First-principles data

Task: estimate the HSE06@PBE result for Zn2HfSnO6 in R3.
Answer: theoretical smallest direct gap 4.277 eV

Task: estimate the GFN1-xTB (tight binding) result for monoclinic LiBi₈InTe₁₄ in P2/m, monoclinic (uniaxially strained by -3% along [010]).
Answer: volume 28.7 Å³ per atom

Task: estimate the DFT (PBEsol) result for tetragonal BaPb₂Sn₃O₉ in P4/mmm, tetragonal.
Answer: theoretical smallest direct gap 1.602 eV

Task: estimate the DFT-LDA result for Hf2ZrS6 in P-3m1 (+4.5% shear strain between [11-20] and [1-100]).
Answer: electron effective mass 0.47 electron masses